{"formula": "gaseous BFBr2⁺", "case": "doublet, cation of: dibromofluoroborane", "xc": "ωB97X-D3(BJ)", "ω_harm (mode 1 of 6, numbered by increasing wavenumber) [cm⁻¹]": 166, "ω_harm (mode 2 of 6, numbered by increasing wavenumber) [cm⁻¹]": 257, "ω_harm (mode 3 of 6, numbered by increasing wavenumber) [cm⁻¹]": 413, "ω_harm (mode 4 of 6, numbered by increasing wavenumber) [cm⁻¹]": 465, "ω_harm (mode 5 of 6, numbered by increasing wavenumber) [cm⁻¹]": 644, "ω_harm (mode 6 of 6, numbered by increasing wavenumber) [cm⁻¹]": 1517}
{"formula": "4H-SiC", "sg": "P63mc", "case": "interstitial C, 4H polytype, charge 0, Cs symmetry, local vibrational mode: the 2nd highest of 4, an asymmetric Si-C-Si stretch", "xc": "r2SCAN", "remark": "the ground state's spin is unsure", "harmonic vibrational frequency [cm⁻¹]": 1040, "vibrational frequency in the harmonic approximation with the defect's C labelled as ¹³C rather than ¹²C [cm⁻¹]": 1009}
{"formula": "Si", "case": "Sb-C pair (Sb_Si–C_i), charge -1, Cs symmetry, local vibrational mode: the 3rd highest of 3, mostly of atoms other than the defect's C", "xc": "HSE06 at r2SCAN's lattice", "harmonic wavenumber for a supercell of 64 lattice sites with single-k-point sampling [cm⁻¹]": 549}
{"formula": "Ge(100)-(2×1):H with one H bonded to each Ge of every dimer", "case": "band of the bend of GeH bonded to three Ge (10 modes per cell) at the reacting site before the step Ge-H* + Hf(NEtMe)4 → Ge-Hf(NEtMe)3* + HNEtMe, 1.3 nm² surface cell", "xc": "rev-vdW-DF2", "harmonic band position averaged over modes with intensities as weights [cm⁻¹]": 519}